DFT results

crystal	symmetry	functional	density of states within about 0.4 eV of the Fermi level [states/eV per atom]
W5MoN6	P3m1	rVV10	0.676